First-principles data

According to PBE, Pb2ZrSnO6 (space group P4/mmm, #123) has a mean electron mass of 0.26 m_e.
At the PBE level, CdZrO3 (space group R3c, #161) (+3% [1-100] uniaxial strain, lateral dimensions fixed) shows a mean electron mass of 0.41 m_e.
At the LDA level, cubic perovskite CsPbCl3 shows a mean electron mass of 0.22 m_e.
At the PBEsol level, BiSbTe3 (space group Cc) (remark: doubtful: the gap is so narrow that the bands may be inverted) shows a mean electron mass of 0.31 m_e.
At the PBE+D3(BJ) level, MgZn3Se4 (space group Cm, #8) shows a mean electron mass of 0.11 m_e.
At the PBEsol level, TaSbO5 (space group Amm2, #38) shows a mean electron mass of 0.47 m_e.
According to r2SCAN, Li2HCl (space group P4/mbm) has a mean electron mass of 0.48 m_e.
According to r2SCAN, Na3LiBr4 (space group P-43m) has a mean electron mass of 0.41 m_e.
At the r2SCAN level, gamma-GaSe (+2% (0001) biaxial strain, out-of-plane dimension fixed) shows a mean electron mass of 0.13 m_e. Measurements on unstrained GaSe (phase not stated) find an electron mass of 0.5 m_e (in the basal plane, indirect-gap conduction band minimum).
According to r2SCAN, Ge3Si5 (space group Cm, #8) (remark: doubtful) has a mean electron mass of 0.27 m_e.
According to r2SCAN, Cd3SeTe2 (space group Imm2, #44) (biaxially strained by -0.75% in the (010) plane) has a mean electron mass of 0.09 m_e.
According to PBE, KAg3Li4S4 (space group P-43m) has a mean electron mass of 0.20 m_e.
At the PBE level, Y6ScGaN8 (space group C2/m, #12) (remark: doubtful: the gap is so narrow that the bands may be inverted) shows a mean electron mass of 0.20 m_e.
According to PBEsol, Cd10SSe8Te (space group Cm) (remark: doubtful: the gap is so narrow that the bands may be inverted) has a mean electron mass of 0.05 m_e.
According to mBJ, NaY2FeO6 (space group R-3, #148) (+1.5% uniaxial strain parallel to [0001]) has a mean electron mass of 2.84 m_e.
According to rev-vdW-DF2, WMoO6 (space group P21/m, #11) has a mean electron mass of 0.51 m_e.
At the optB88-vdW level, Sc2InGa2N5 (space group R-3m) shows a mean electron mass of 0.33 m_e.
According to r²SCAN+rVV10, CdI2-type HfSe2 (biaxially strained by +1.5% in the (0001) plane) has a mean electron mass of 0.55 m_e.
At the LDA level, GaAl2N3 (space group P3m1, #156) (remark: doubtful) shows a mean electron mass of 0.38 m_e.
At the optB88-vdW level, GeBiSbSe4 (space group Cm, #8) shows a mean electron mass of 0.31 m_e.
At the optB88-vdW level, zinc-blende SnC shows a mean electron mass of 0.10 m_e.
At the LDA level, rock-salt MgS (space group Fm-3m, #225) (+2% (001) biaxial strain, out-of-plane dimension fixed) shows a mean electron mass of 0.34 m_e.
At the PBE level, Sr2HfTiO6 (space group I4/m, #87) (biaxially strained by +2.4% in the (001) plane) shows a mean electron mass of 0.76 m_e.
At the r2SCAN level, HgNI (space group P21/c) (at 4 GPa) shows a mean electron mass of 0.26 m_e.
According to PBE, ScCu2GaO4 (space group P-3m1, #164) (external pressure of 12 GPa) has a mean electron mass of 0.48 m_e.
At the optB88-vdW level, Cd4S3Se (space group P3m1) (-0.5% biaxial strain in the (0001) plane) shows a mean electron mass of 0.09 m_e.
According to PBEsol, In3Al5Sb8 (space group Cm) has a mean electron mass of 0.05 m_e.
According to PBE, MgZn4S5 (space group R3m, #160) has a mean electron mass of 0.19 m_e.
At the PBEsol level, LaSbIn2O6 (space group R32, #155) shows a mean electron mass of 0.62 m_e.
According to LAK, WMo3Se8 (space group P-6m2, #187) has a mean electron mass of 0.59 m_e.
According to PBE, fluorite-type SrCl2 (space group Fm-3m, #225) (biaxially strained by +2% in the (001) plane) has a mean electron mass of 0.39 m_e.
At the AM05 level, Mg2Zn3O5 (space group Cm) (-1.5% biaxial strain in the (001) plane, other dimensions held) shows a mean electron mass of 0.25 m_e.